First-principles data

Crystal	Case	Theory	Remark	Migration energy of the Pt–vacancy pair on Ir sites along [1̄01] [eV]	Migration energy of the Pt–vacancy pair on Ir sites along [12̄1] [eV]
Pt migration along the Ti-terminated Ir(111)/TiN(111) coincidence interface	surface cell ratio 16:13, misorientation 13.9°, ε1 = 0.8% and ε2 = 0.8% in TiN	DFT (PBEsol)	the same calculation in r2SCAN missed its lab check; an idealized interface; metastable, as the host can rebuild around the defect	2.54	2.54